Task: estimate the PBEsol on HSE06 geometries result for the (V_{In} + Ga_{Zn}) complex in InGaZnO4 (indium gallium zinc oxide) (P2/m) (Ga and Zn ordered in rows, charge -1, spin 1/2, on the In site with 6 O at a mean 2.19 Å, about Cs symmetry, nucleus: In with 6 O at 2.11 to 2.29 Å, 3.97 Å from the atom with the most spin, mean of 2 alike).
Answer: NQCC of ¹¹⁵In -133 MHz and integrated spin magnetization in the atom's Voronoi volume 0.000 electrons

Task: estimate the hybrid DFT (HSE06) result for Zn_{In} in bixbyite In2O3 (Ia-3) (charge 0, spin 1/2, on the In site with 6 O at a mean 2.19 Å, about C2 symmetry, nucleus: In with 6 O at 2.17 to 2.22 Å, 4.69 Å from the atom with the most spin, mean of 2 alike) (remark: a lower, rearranged state exists).
Answer: NQCC of ¹¹⁵In 156 MHz, quadrupolar asymmetry parameter ηQ 0.24 and integrated spin magnetization in the atom's Voronoi volume 0.000 electrons